Computed values

Ti-Cu-Ag compound Ti<sub>2</sub>CuAg<sub>3</sub> (space group #187)
functional: SCAN
remark: doubtful: it includes the strain energy of another functional's geometry
enthalpy of mixing ΔH<sub>mix</sub> from the P6/mmm end members TiCu<sub>2</sub> and TiAg<sub>2</sub>: 34.09 meV atom⁻¹